First-principles data

vdW-DF-cx gives Li$_{2}$Sn$_{3}$GeTe$_{6}$ (C2/m) (remark: doubtful: it includes the strain energy of another functional's geometry) a ΔH$_{f}$ of -0.44 eV atom⁻¹.
PBEsol+SOC gives MnNiCl$_{6}$ (P-31m) a total magnetic moment per atom of 0.62 μB per atom.
r2SCAN meta-GGA predicts that Au$_{3}$Mg (I4/mmm) (+2% uniaxial strain along [001], other dimensions held) has a mean distance to the closest neighbouring atom of 2.896 Å, a distance from magnesium to the closest atom in its first coordination shell of 2.896 Å and a longest Mg bond length in the first coordination shell of 2.937 Å.
DFT (PBEsol) predicts that Li$_{2}$TaBiO$_{6}$ (R3) has a transverse acoustic velocity v$_{T}$ in polycrystalline form of 3.301 km/s and a Debye temperature from elastic constants of 488.1 K.
MACE-MPA-0 (machine-learned potential) predicts that TaPd$_{6}$Sb (P4/mmm) (remark: without LO-TO splitting) has a highest-frequency Γ mode without LO–TO splitting of 211 cm^-1.
r2SCAN meta-GGA gives Lu$_{4}$FeCd$_{3}$ (P4/mmm) an incompressibility of 74 GPa.
DFT (PBEsol) predicts that MoWSi$_{4}$ (P4/nmm) (-1% biaxial strain in the (001) plane) has a calculated band gap of 0.00 eV.
PET-OMat-S (machine-learned potential) predicts that CdPd5AlGa (I4mm) (remark: without LO-TO splitting) has a highest-frequency Γ mode without LO–TO splitting of 283 cm^-1.
PET-OMAD-S (machine-learned potential) gives ZrGaMg$_{2}$ (I4/mmm) a mean atomic volume of 20.1 Å^3/atom.
r2SCAN meta-GGA gives TaNb6WC4 (P3m1) a mean atomic volume of 13.9 Å^3/atom.
r2SCAN meta-GGA gives Ti$_{2}$Cu$_{6}$B (Fm-3m) a calculated density of 7.329 g/cm3, a mean distance to the closest neighbouring atom of 2.163 Å, a lattice constant a of 7.618 Å and a mean distance between the Cu site and its first-shell neighbors of 2.011 Å.
PET-OMAD-S (machine-learned potential) predicts that In5As4Sb (R-3m) has a c$_{44}$ of 36.78 GPa, an isotropic Poisson ratio (VRH) of 0.333, a longitudinal wave velocity of the polycrystalline aggregate of 3.637 km/s, a transverse acoustic velocity v$_{T}$ in polycrystalline form of 1.821 km/s and a Debye temperature from elastic constants of 212.2 K.